{"compound": "amorphous InGaZnO4 of low density (4.75 g/cm³)", "system": "O atom (bonded to 1 Ga and 2 Zn at 1.78 to 2.01 Å), defect-free, quenched sample 6", "method": "DFT-r2SCAN", "remark": "such values missed their lab check; a learned potential made the glass", "¹⁷O QCC (C_Q) [MHz]": 4.90, "quadrupole asymmetry parameter η": 0.70}
{"compound": "a-Ga-Zn-O (cation ratio Ga:Zn = 1:1)", "system": "O atom (bonded to 2 Ga and 2 Zn; 3.47 Å from the defect) at an O vacancy holding one H (charge +1; as H on metal; the missing O was bonded to 2 Ga and 2 Zn; nearest metals Zn at 1.6 Å, Zn at 1.9 Å, Ga at 3.1 Å, Zn at 3.1 Å and Ga at 3.2 Å)", "method": "HSE06 on r²SCAN geometries", "remark": "such values missed their lab check; a learned potential made the glass; includes a lasting rearrangement of the glass", "¹⁷O QCC (C_Q) [MHz]": -3.50}